Calculated properties

Calculations on the (110) surface of Co2ZnSi [P4/mmm] (15.2 Å film) with PBEsol yield a work function of 4.9 eV.